First-principles data

tetragonal Y₂ScIn (space group P4/mmm, no. 123) by r²SCAN => field gradient Vzz (Y) 0.83 ×10²¹ V/m², field gradient's asymmetry (Y) 0.96, field gradient Vzz (Sc) -1.61 ×10²¹ V/m², field gradient's asymmetry (Sc) 0.00, quadrupole coupling size (Sc) 8.57 MHz, highest NQR line (Sc) 1.84 MHz
orthorhombic BaCa₂MoN₄ (space group Pbca, no. 61) by r²SCAN => bulk modulus 74 GPa